r2SCANh run on cubic ZnLiP [F-43m, #216] finished: E_f = -0.68 eV per atom